Crystal, Case, Method, Remark, Result
"hydroxylated (-111) surface of monoclinic ZrO2, with 4.5 bridging OH groups per nm²", "reaction [C4H8O]H* + MoO2Cl2 → [C4H8O]MoOCl2(OH)* at a full inhibitor layer of butanal (bound by butanal + H* → C4H9O*; 3.0 per nm²), less one molecule per cell,, 1.33 nm² cell", optB88-vdW//r2SCAN+rVV10, not checked against measurements, "apparent barrier (transition state vs. separated reactants) 0.05 eV; E_TS − E_IS, with the adsorbed state as initial state (IS) 2.15 eV; energy change of reaction from isolated reactants to adsorbed products -0.16 eV"
pristine TiN(100), "reaction Mo(C6H6)2 → C12H11Mo* + H* (by C-H scission, on the surface's metal atoms) at a full inhibitor layer of bis(dimethylamino)dimethylsilane (bound by SiMe2(NMe2)2 → SiC4H12N* + C2H6N*; 1.1 per nm²), less one molecule per cell,, 1.78 nm² cell", rev-vdW-DF2//r2SCAN+rVV10, not checked against measurements; a structure isn't fully relaxed; its electronic state is in doubt, "apparent barrier (transition state vs. separated reactants) 0.84 eV; ΔE_TS, inhibited minus uninhibited surface, each at its best site 0.36 eV; energy change of reaction from isolated reactants to adsorbed products -0.16 eV"
amorphous Ta2O5 with 4.7 OH per nm², "reaction O-[C3H9Si]* + Ru(EtCp)2 → O-Ru(EtCp)* + [C3H9Si]EtCp (Ru(EtCp)2 = bis(ethylcyclopentadienyl)ruthenium) at a full inhibitor layer of (dimethylamino)trimethylsilane (bound by SiMe3(NMe2) + H* → SiC3H9* + C2H7N; 3.9 per nm²), 1.27 nm² cell", r2SCAN+rVV10, "not checked against measurements; from a constrained structure, not a true saddle; one patch of a glass that a learned potential made; the slab has a lower form", apparent barrier (transition state vs. separated reactants) 5.70 eV
a-SiO2 (4.1 OH/nm²), "reaction O-H* + Ru(cymene)(chd) → O-Ru(chd)(cymene·H)* (Ru(cymene)(chd) = (1,3-cyclohexadiene)(p-cymene)ruthenium) at a full inhibitor layer of bis(dimethylamino)dimethylsilane (bound by SiMe2(NMe2)2 + H* → SiC4H12N* + C2H7N; 2.1 per nm²), 1.45 nm² cell", optB88-vdW//r2SCAN+rVV10, "not checked against measurements; from a constrained structure, not a true saddle; one patch of a glass that a learned potential made; the slab has a lower form", "apparent barrier (transition state vs. separated reactants) 1.01 eV; E_TS − E_IS, with the adsorbed state as initial state (IS) 2.18 eV; ΔE_TS, inhibited minus uninhibited surface, each at its best site 1.08 eV"
a-Si3N4 with an areal density of 4.3 per nm² for NH2 and 4.3 per nm² for NH, "reaction N-H* + MoO2Cl2 → N-MoO2Cl* + HCl at a full inhibitor layer of dichlorodimethylsilane (bound by SiMe2Cl2 + H* → SiC2H6Cl* + HCl; 2.6 per nm²), less one molecule per cell,, 1.16 nm² cell", optB88-vdW//r2SCAN+rVV10, "not checked against measurements; from a constrained structure, not a true saddle; its edge-sharing tetrahedra may be unusually reactive; one patch of a glass that a learned potential made; the products lie above the transition state; the slab has a lower form", apparent barrier (transition state vs. separated reactants) -0.60 eV
amorphous Si40O40N18C10H14 cell representing SiOCN with 11 at.% H, "reaction Si-C + HF → Si-F + H-C of one molecule with one Si-C bond, at one 1.88 Å bond picked as typical, with the attacked Si bonded to 2 O, 1 N and 1 C, and the leaving C to 2 H and 2 Si at angles of 106°, 106° and 129° to the bond", r2SCAN on r2SCAN+rVV10 geometries, "barely checked against measurements; the glass is a bond-switching model; probably about 0.2 eV too low, to judge by coupled cluster on molecules", energy of the transition state with respect to the separated reactants (free molecule and glass) 1.64 eV; energy barrier relative to the most stable pre-reaction complex at the bond 1.91 eV
pristine W(110), "reaction Hf(NMe2)4 → Hf(NMe2)3* + NMe2* (Hf(NMe2)4 = tetrakis(dimethylamido)hafnium) at a full inhibitor layer of iodoethane (bound by EtI → C2H4* + I* + ½ H2; 2.7 per nm²), 1.48 nm² cell", optB88-vdW//r2SCAN+rVV10, "not checked against measurements; from a constrained structure, not a true saddle; the inhibitors move aside, over an unknown barrier; the top may be a constrained point on the way into the layer", "apparent barrier (transition state vs. separated reactants) -0.03 eV; E_TS − E_IS, with the adsorbed state as initial state (IS) 0.92 eV; ΔE_TS, inhibited minus uninhibited surface, each at its best site 2.94 eV"
bare Cu(111), "reaction Hf(NMe2)4 → C8H23HfN4* + H* (by C-H scission; Hf(NMe2)4 = tetrakis(dimethylamido)hafnium) at a full inhibitor layer of 2,2,6,6-tetramethyl-3,5-heptanedione (enol) (bound by Hthd → C11H19O2* + ½ H2; 1.3 per nm²), less one molecule per cell,, 1.48 nm² cell", r2SCAN+rVV10, not checked against measurements, "apparent barrier (transition state vs. separated reactants) -0.98 eV; E_TS − E_IS, with the adsorbed state as initial state (IS) 0.94 eV; energy change of reaction from isolated reactants to adsorbed products -1.65 eV"
a-Si:H with 10 at.% H (H12Si108 model), "reaction Si-Si + H2 → Si-H + H-Si of one molecule with one Si-Si bond, at one 2.43 Å bond picked for a low product, with the attacked Si bonded to 4 Si, and the leaving Si to 4 Si at angles of 62°, 91° and 119° to the bond", rev-vdW-DF2 on r2SCAN+rVV10 geometries, "barely checked against measurements; a learned potential made the glass; some cells of the glass have a lower form; probably about 0.2 eV too low, to judge by coupled cluster on molecules; the highest of 2 saddles; a higher saddle may lie on the way", energy of the transition state with respect to the separated reactants (free molecule and glass) 1.28 eV
a-HfO2 (6.7 OH/nm²), "reaction O-H* + Hf(NMe2)4 → O-Hf(NMe2)3* + HNMe2 (Hf(NMe2)4 = tetrakis(dimethylamido)hafnium) at a full inhibitor layer of butylphosphonic acid (bound by BuPO3H2 + OH* → PC4H10O3* + H2O; 3.3 per nm²), less one molecule per cell,, 1.19 nm² cell", optB88-vdW//r2SCAN+rVV10, not checked against measurements; one patch of a glass that a learned potential made, "apparent barrier (transition state vs. separated reactants) -1.12 eV; E_TS − E_IS, with the adsorbed state as initial state (IS) 0.16 eV; ΔE_TS, inhibited minus uninhibited surface, each at its best site 0.90 eV"
"AlN(0001), with NH2 on three in four of the top Al atoms and NH3 on the rest, carrying the product of Ru(tmm)(CO)3 → Ru(tmm)(CO)2* + CO", "reaction Ru(tmm)(CO)2* + H2 → Ru(tmm)(CO)(H2)* + CO, 1.00 nm² cell", HSE06-D3(BJ)//r2SCAN+rVV10, not checked against measurements; the polar slab has an unscreened field; the precursor's own reaction is doubtful; the reference surface relaxed to a lower form, apparent barrier (transition state vs. separated reactants) 1.99 eV; energy change of reaction from isolated reactants to adsorbed products 1.14 eV; net reaction energy with reactants and products at infinite separation 1.34 eV; desorption energy of the gaseous by-product 0.19 eV
a-Al2O3 (7.2 OH/nm²), "reaction O-[C3H9Si]* + Mo(NMe2)4 → O-Mo(NMe2)3* + [C3H9Si]NMe2 (Mo(NMe2)4 = tetrakis(dimethylamido)molybdenum) at a full inhibitor layer of (dimethylamino)trimethylsilane (bound by SiMe3(NMe2) + H* → SiC3H9* + C2H7N; 2.7 per nm²), less one molecule per cell,, 1.11 nm² cell", rev-vdW-DF2//r2SCAN+rVV10, not checked against measurements; an unconfirmed saddle; one patch of a glass that a learned potential made; the slab has a lower form, "apparent barrier (transition state vs. separated reactants) 1.32 eV; E_TS − E_IS, with the adsorbed state as initial state (IS) 2.09 eV"